Calculated properties

| crystal | space group | system | theory | median mean free path of heat-carrying phonons [nm] | median phonon group velocity (heat-carrying modes) [km/s] | median τph (heat carriers) [ps] |
|---|---|---|---|---|---|---|
| CrSBr | Pmmn | at 300 K | r2SCAN+rVV10 | 32 | 2.6 | 12 |
| ScInS3 | Cmc21 | at 300 K | r2SCAN+rVV10 | 59 | 2.3 | 19 |
| MgSn2O5 | Cmcm | at a temperature of 600 K | DFT-r2SCAN | 33 | 3.3 | 8.3 |
| Na2Ho2B2TeO10 | P21/c | at a temperature of 300 K | DFT-r2SCAN | 32 | 2.8 | 10 |
| germanium antimonide | C2/m | at a temperature of 300 K | r2SCAN+rVV10 | 67 | 1.6 | 37 |
| LiGeBO4 | I-4 | at 600 K | DFT-r2SCAN | 27 | 3.8 | 6.6 |
| AgScV2O7 | C2 | at a temperature of 300 K | DFT-r2SCAN | 1.8 | 2.0 | 0.94 |
| BaLa2Se4 | Cmcm | at a temperature of 600 K | r2SCAN+rVV10 | 2.9 | 1.6 | 2.0 |